Compound; Symmetry; Method; Density [g/cm^3]; Decomposition energy ΔEd (compound minus competing phases) [meV atom⁻¹]
K3W2Cl9; P63/m; r²SCAN+U+rVV10; 3.64; -17